Computed values

We ran r2SCAN on HSE06 geometries on a Li–Ge defect pair (Li_{Ga}–Ge_{Ga}) in wurtzite gallium nitride (P6_3mc) (charge 0, spin 1/2, about Cs symmetry, nucleus: Ga with 4 N at 1.93 to 1.95 Å, 1.94 Å from the atom with the most spin) (remark: the isotropic part lacks core polarization; in a test radical the isotropic part was over 25% off the all-electron value) and found that its gallium-69 contact hyperfine constant is -96.2 MHz and its ⁶⁹Ga anisotropic hyperfine parameter b (A∥ = a + 2b) is -0.68 MHz. We ran PBEsol on HSE06 geometries on Sn on Ga's site next to a vacancy of Ga in zinc-blende GaAs (F-43m) (charge -1, spin 1/2, about C1 symmetry, nucleus: Ga with 4 As at 2.45 to 2.48 Å, 2.45 Å from the atom with the most spin) (remark: probably depends on the cell's size; sensitive to the k-mesh; the isotropic part lacks core polarization) and found that its gallium-69 contact hyperfine constant is -14.5 MHz and its ⁶⁹Ga anisotropic hyperfine parameter b (A∥ = a + 2b) is 2.15 MHz. When a Zn–Li defect pair (Zn_{Ga}–Li_{Ga}) in beta-gallium oxide (C2/m) (charge 0, spin 1/2, on the Ga site with 4 O at a mean 1.84 Å and the Ga site with 4 O at a mean 1.84 Å, about C1 symmetry, nucleus: Ga with 6 O at 1.94 to 2.09 Å, 1.98 Å from the atom with the most spin) is calculated with DD-PBE0 on HSE06 geometries (remark: the isotropic part lacks core polarization), the gallium-69 contact hyperfine constant is -54.5 MHz and the ⁶⁹Ga anisotropic hyperfine parameter b (A∥ = a + 2b) is 0.47 MHz.